DFT results

According to r2SCAN shifted to the HSE06 gap, MgHgS2 (space group P-4m2) has a static refractive index n(0) of 2.33, a high-frequency dielectric constant ε∞ of 5.45, a refractive index at 589 nm of 2.63, a long-wavelength Δn of 0.009, a Δn at 589 nm of 0.145 and a photon energy at which the direct absorption coefficient reaches 1 μm⁻¹ of 2.11 eV. According to r²SCAN, NiAu6Zn3 (space group P21/m) has an average Bader charge of Ni of 0.27 e, an average Bader charge of Au of -0.37 e and an average Bader charge of Zn of 0.65 e. According to r²SCAN, Ti5SnSb2 (space group I4/mcm) has an average volume of titanium atoms by Bader partitioning of 13.0 Å^3, an average volume of tin atoms by Bader partitioning of 26.0 Å^3 and an average volume of antimony atoms by Bader partitioning of 29.1 Å^3. At the r²SCAN level, Pd4Cu3Au2 (space group C2/m) shows a shortest Cu–Cu bond length of 2.57 Å, a closest Pd–Cu contact distance of 2.64 Å and a closest Cu–Au contact distance of 2.68 Å. According to r²SCAN, Ca2PtP2 (space group C2/m) has a N(EF) of 0.27 per eV per atom. At the r²SCAN level, Y5Co2Pd (space group I4/mcm) shows an Y 4d PDOS at EF (states/eV/Y atom) of 0.82, a Co 3d PDOS at EF (states/eV/Co atom) of 0.53 and a Pd 4d PDOS at EF (states/eV/Pd atom) of 0.092. At the r²SCAN level, Cs5Ac2F12 (space group C2/m) shows a calculated band gap including spin-orbit coupling of 0.00 eV. At the GW (G0W0@r2SCAN) level, Cs3CeF6 (space group Fm-3m) shows a calculated Eg^dir of 2.67 eV, an energy separation between the spin-up and spin-down valence band maxima of 5.88 eV, an energy separation between the spin-up and spin-down conduction band minima of 0.00 eV, a quasiparticle weight at the valence band maximum of 0.73 and a spectral weight of the quasiparticle peak at the CBM of 0.89. According to HSE, Li2MnSnBr6 (space group R3) has a highest Mn on-site moment magnitude within atom-centered spheres of 4.56 Bohr magnetons. At the r2SCAN+rVV10 level, BaTeSe2 (space group C222) shows a N(EF) of 0.18 per eV per atom. At the r²SCAN level, BaSc2Ni9 (space group R-3m) shows a saturation magnetization of 0.14 T and a degree of spin polarisation at the Fermi energy of -40 %. According to r2SCAN+rVV10, Ba6Te2Se3S (space group C2/m) has a density of states effective mass for electrons of 0.95 mₑ, a conduction band effective density of states Nc at room temperature of 2.3e+19 per cm³, an energy offset of the second conduction band from the first of 0.46 eV, an effective hole mass of 0.73 mₑ, a hole DOS effective mass of 0.89 mₑ and an effective density of states in the valence band at room temperature of 2.1e+19 per cm³.